[r2SCAN+rVV10//rev-vdW-DF2] reaction HCOOH* → HCO* + OH* on Rh(111) precovered with 1.3 (Cp) per nm², lateral cell area: 1.57 nm² (remark: not checked against measurements; the slab's lower magnetic state isn't used): reaction energy (each species adsorbed separately) = -0.33 eV
[RPBE//rev-vdW-DF2] cleavage of CHCHCH* into CHCHC* and H* on the Al/Cu-terminated (101) surface of θ-phase CuAl2 (remark: not checked against measurements; the surface itself rearranges): reaction energy (each species adsorbed separately) = 0.38 eV
[r2SCAN+rVV10//rev-vdW-DF2] CH2OH* → CH2* + OH* on Ir(100) (remark: not checked against measurements): reaction energy (each species adsorbed separately) = -0.72 eV